Q: What does RPBE ΔSCF on r2SCAN+rVV10 geometries give for a Ti atom (bonded to 4 N, and to Ru of the surface) of intact adsorbed Ti(NMe2)4 on bare Ru(0001) slab (coverage 0.99 × 10¹⁴ cm⁻²) (remark: its lab check passed, but had no case like this; its calibration, in a metal, may not carry over; less sure for a transition metal in a compound)?
A: The Ti 2p3/2 core-level binding energy (CLBE, Fermi-level reference, aligned to one measured peak) is 454.93 eV.

Task: estimate the r2SCAN+rVV10 result for the reaction O-H* + B2H6 → O-B2H5* + H2 (first ligand exchange) on α-cristobalite SiO2(101) with 4.9 Q3 silanols (single Si-OH) per nm² (1.63 nm² surface cell) (remark: this method missed its lab check on barriers; a lower path may exist; other bonds change too).
Answer: energy barrier measured from the adsorbed state 0.92 eV, transition-state energy relative to the separated reactants 0.63 eV, barrier for the back reaction of the adsorbed products 0.63 eV and overall barrier height, largest energy difference between any state and a later, higher one, counting desorption 0.92 eV

Task: estimate the a collision-limit estimate on PBE0-D3(BJ) result for the gas-phase reaction ReCl(CO)5 → ReCl(CO)4 + CO (remark: not checked against measurements).
Answer: upper bound on log10(k∞/s⁻¹) at 200 °C 4.1, upper bound on log10(k∞/s⁻¹) at 300 °C 6.6 and upper bound on log10(k∞/s⁻¹) at 400 °C 8.3

Q: What does PBE0-D3(BJ)//ωB97X-D3(BJ) give for the reaction AsCl2Br(g) + e⁻ → AsClBr⁺(g) + Cl(g) + 2e⁻ (remark: not checked against measurements)?
A: The E_th (thermochemical, 0 K) is 11.66 eV.

Q: What does r2SCAN meta-GGA give for GaAs (F-43m) with Sn on 6.25% of the Ga sites (1.4×10²¹ cm⁻³) (periodic array of neutral dopants, at the undoped r2SCAN lattice, no spin-orbit coupling) (remark: not checked against measurements; the sampled k-points may miss some valleys)?
A: The penetration of the Fermi level into the conduction band of the impurity-free host with as many electrons in a uniform positive background is 0.868 eV.

Q: What does r2SCAN + a Boltzmann size-effect model give for C54 titanium digermanide (space group Fddd) ((001)-oriented top face, current direction [110], single-crystalline, specularity p = 0, setting with a < b < c) (remark: not checked against measurements; its bulk resistivity comes from a calculation that missed its lab check)?
A: The thin-film resistivity at 295 K and 5 nm thickness is 22.7 uOhm cm, the thin-film resistivity at 295 K and 10 nm thickness is 18.8 uOhm cm and the thin-film resistivity at 295 K and 20 nm thickness is 16.6 uOhm cm.

Q: What does DFT-LDA give for a 5-layer stack of BN in Ab Ca Ab Ba Ac stacking (stacking listed bottom to top, anions in uppercase) (remark: not checked against measurements)?
A: The site-averaged electrostatic potential difference φ_2 − φ_1 (layers indexed bottom to top) is -126.4 mV, the site-averaged electrostatic potential difference φ_3 − φ_2 (layers indexed bottom to top) is 140.6 mV, the site-averaged electrostatic potential difference φ_4 − φ_3 (layers indexed bottom to top) is 7.0 mV and the site-averaged electrostatic potential difference φ_5 − φ_4 (layers indexed bottom to top) is 129.3 mV.

Task: estimate the RPBE//rev-vdW-DF2 result for the dissociation of adsorbed H2 into 2 H adatoms on Ir(111) with CH2CHCH2 preadsorbed at 1.9 nm⁻² (surface cell area 1.03 nm²) (remark: not checked against measurements).
Answer: reaction energy with each species adsorbed separately -0.64 eV

Q: What does HSE06 hybrid DFT give for interstitial H near the interface of amorphous HfO2 on amorphous Al2O3 (0.3 Å into the amorphous Al2O3 from interface 2, bonded to 1 O at charge +1, bonded to 2 Hf at charge -1) (remark: one site in one model; not converged with the cell's size; its depth differs with its charge; this method missed its lab check; includes rebonding)?
A: The mass-weighted distortion ΔQ (+1/-1) is 15.5 amu^½ Å.

Task: estimate the rev-vdW-DF2 result for the reaction Al(CH3)3F* → Al(CH3)2F* + CH3* on Al-terminated Al3Ti(110) (remark: this method puts whole depositions too far uphill).
Answer: reaction energy with each species adsorbed separately -0.40 eV

Q: What does PBEsol on HSE06 geometries give for an Al vacancy defect in α-alumina (charge 0, spin 3/2, about C3 symmetry, nucleus: Al with 6 O at 1.76 to 2.08 Å, 1.94 Å from the atom with the most spin, mean of 3 alike) (remark: the ground state is unsure; the isotropic part lacks core polarization)?
A: The ²⁷Al isotropic hyperfine coupling constant is -5.74 MHz and the axial hyperfine coupling constant b of ²⁷Al with A∥ = a + 2b is 0.28 MHz.

Task: estimate the r2SCAN with semicore states result for a Zn atom (bonded to 5 O at 1.97 to 2.20 Å) in amorphous In-Ga-Zn-O (In:Ga:Zn = 2:1:2) (quenched structure 1, no defects) (remark: such values missed their lab check; a learned potential made the glass; the sign means little, as η is near 1).
Answer: nuclear quadrupole coupling constant C_Q of ⁶⁷Zn 23.1 MHz

Q: What does ωB97M-V//ωB97X-D3(BJ) give for gas-phase negative ion formation via e⁻ + ReOCl → ReO⁻ + Cl (remark: not checked against measurements)?
A: The E_th (thermochemical, 0 K) is 3.12 eV.

Task: estimate the HISS result for oxygen interstitial defect in amorphous In-Ga-Zn oxide of metal composition In:Ga:Zn = 2:1:3 (at a site where it rests at charge 0 as a peroxide ion, with O bonded to Zn at 2.14 Å, In at 2.27 Å, In at 2.34 Å, and O bonded to Zn at 2.06 Å, Zn at 2.07 Å, Ga at 2.23 Å, Fermi level at the conduction band minimum, against ½O2) (remark: a learned potential made the glass; not checked against measurements, and a related check on crystals missed; one site in one model; includes a lasting rearrangement of the glass).
Answer: formation energy of the defect in the -2 charge state -1.38 eV

Q: What does GGA-PBEsol give for the Σ11 (441)/(-2-25)[1-10] asymmetric tilt grain boundary in rock-salt TiN (remark: not checked against measurements)?
A: The ideal work of separation is 3.40 J m⁻².

Task: estimate the B2GP-PLYP-D3(BJ)//ωB97X-D3(BJ) result for gaseous GaMeF2 (name: difluoro(methyl)gallium) (remark: not checked against measurements).
Answer: AIE 11.06 eV, adiabatic electron affinity E_ea 0.80 eV and first VDE of the corresponding monoanion 1.93 eV